Computed values

crystal & symmetry & theory & phonon contribution to the Helmholtz free energy (T = 50 K) [meV/atom] & phonon contribution to the Helmholtz free energy (T = 100 K) [meV/atom] & phonon contribution to the Helmholtz free energy (T = 200 K) [meV/atom] & phonon contribution to the Helmholtz free energy (T = 298 K) [meV/atom] & phonon contribution to the Helmholtz free energy (T = 600 K) [meV/atom] & phonon contribution to the Helmholtz free energy (T = 1000 K) [meV/atom] \\
\hline
wurtz-kesterite Li$_2$CoSnS$_4$ & - & DFT-r2SCAN & 44 & 41 & 27 & 4 & -109 & -316 \\
monoclinic Sr$_2$Ni$_2$ZrS$_5$ & C2/m & DFT-r2SCAN & 34 & 30 & 13 & -16 & -144 & -374 \\
tetragonal YRu$_2$Si$_2$ & I4/mmm & DFT-r2SCAN & 45 & 43 & 30 & 7 & -102 & -305 \\
La2CuRhO6 & R-3 & DFT-r2SCAN & 54 & 51 & 39 & 19 & -83 & -274 \\